Simulation summary

MACE-MPA-0 (machine-learned potential) run on HgSb₂ in #164, neutral Hg vacancy defect, 27-atom host supercell, Sb-rich regime finished: formation energy = 0.26 eV
DFT (PBEsol) run on ZrRh5P in P4/mmm, neutral Rh vacancy (12-fold site), 28-atom cell, from the pure elements finished: formation energy = 2.33 eV
optB86b-vdW run on Ca2AlO4 in I4/mmm, neutral Ca interstitial, 35-atom cell, from the pure elements (remark: doubtful: it includes the strain energy of another functional's geometry) finished: formation energy = -3.92 eV
DFT (PBEsol) run on BaZn3Ga in I4mm, neutral Zn interstitial, 25-atom cell, from the pure elements finished: formation energy = 0.95 eV
MACE-MPA-0 (machine-learned potential) run on Pd6AgSb in P4/mmm, neutral Sb-on-Ag antisite, 32-atom cell, from the pure elements finished: formation energy = -1.54 eV
DFT (r2SCAN) run on MgZn₃SSe₃ in #156, neutral Li interstitial, 32-atom supercell, referenced to the pure elements finished: formation energy = 0.88 eV
hybrid DFT (HSE06) run on Ba₇Bi₃O₂ in #139, neutral Ba vacancy defect (site 2 of 3), 24-atom supercell, referenced to the pure elements (remark: doubtful: it includes the strain energy of another functional's geometry) finished: formation energy = 1.15 eV
r²SCAN+SOC run on RhCu₇ in #225, neutral N interstitial, 32-atom host supercell, Rh-rich regime finished: formation energy = 1.54 eV
DFT (PBEsol) run on Cs2UO2Cl4 in C2/m, neutral O vacancy, 36-atom cell, from the pure elements finished: formation energy = 4.59 eV
DFT (PBEsol) run on WPt₅ in #155, neutral W vacancy defect, 24-atom host supercell, W-rich regime finished: formation energy = 2.22 eV
DFT (r2SCAN) run on CrNi2 in I4/mmm, neutral Cr vacancy, 27-atom cell, Ni-rich finished: formation energy = 2.01 eV
HSE06+D3(BJ) run on In₅Ga₃Se₄S₄ in #1, neutral S-on-Se antisite defect (site 3 of 4), 32-atom supercell, referenced to the pure elements (remark: doubtful: it includes the strain energy of another functional's geometry) finished: formation energy = -0.22 eV